{"compound": "GaP (space group F-43m) doped with S to 1.5×10²¹ cm⁻³ (6.25% substitution of P)", "system": "regularly spaced neutral dopants, constrained to the pristine r2SCAN cell", "method": "DFT-r2SCAN", "remark": "the same calculation in HSE06 missed its lab check", "relative change in optical effective mass due to spin-orbit coupling for the undoped host with rigid bands at the same electron density [%]": 0.0}
{"compound": "γ-InSe (R3m) with Zn on 2% of the In sites (3.4×10²⁰ cm⁻³)", "system": "bulk layered crystal, periodic array of neutral dopants, site beside 3 Se and 1 In (in its layer's lower half, along z), at the undoped r2SCAN+rVV10 lattice, site symmetry 3m", "method": "r2SCAN on r2SCAN+rVV10 geometries", "remark": "the same calculation in HSE06 missed its lab check; another form is close in energy, and other methods may prefer it", "spin-orbit correction to the optical mass of the rigid-band host at equal hole concentration [%]": 1}
{"compound": "tellurium-doped GaP (F-43m) with a dopant concentration of 3.9×10²⁰ atoms/cm³ (1.56% of the phosphorus replaced)", "system": "regularly spaced neutral dopants, constrained to the pristine r2SCAN cell", "method": "DFT-r2SCAN", "remark": "the same calculation in HSE06 missed its lab check", "relative change in optical effective mass due to spin-orbit coupling for the undoped host with rigid bands at the same electron density [%]": 0.0}
{"compound": "cubic SrTiO₃ (Pm-3m) with a 12.5% Ta fraction on the Ti sublattice (2.1×10²¹ cm⁻³)", "system": "regularly spaced neutral dopants, constrained to the pristine r2SCAN cell", "method": "DFT-r2SCAN", "remark": "the same calculation in HSE06 missed its lab check; forms that distort the whole host were lower", "relative change in optical effective mass due to spin-orbit coupling for the undoped host with rigid bands at the same electron density [%]": 0.0}
{"compound": "Ia-3 In₂O₃ with 4.8×10²⁰ H atoms/cm³ occupying 1.04% of the O positions", "system": "regularly spaced neutral dopants, constrained to the pristine r2SCAN cell", "method": "DFT-r2SCAN", "remark": "the same calculation in HSE06 missed its lab check", "relative change in optical effective mass due to spin-orbit coupling for the undoped host with rigid bands at the same electron density [%]": 0.0}
{"compound": "H-doped anatase TiO₂ (I41/amd) with 3.12% of the O sites substituted (1.8×10²¹ cm⁻³)", "system": "regularly spaced neutral dopants, constrained to the pristine r2SCAN cell", "method": "DFT-r2SCAN", "remark": "the same calculation in HSE06 missed its lab check", "relative change in optical effective mass due to spin-orbit coupling for the undoped host with rigid bands at the same electron density [%]": 0.0}
{"compound": "substitutionally Cl-doped MgZnO₂ (Pmc21, 6.25% of O sites, 2.6×10²¹ cm⁻³)", "system": "ordered alloy, periodic array of neutral dopants, site beside 2 Mg and 2 Zn, at the undoped r2SCAN lattice, site symmetry m", "method": "DFT-r2SCAN", "remark": "the same calculation in HSE06 missed its lab check; another form is close in energy, and other methods may prefer it", "relative change in optical effective mass due to spin-orbit coupling for the undoped host with rigid bands at the same electron density [%]": 0.0}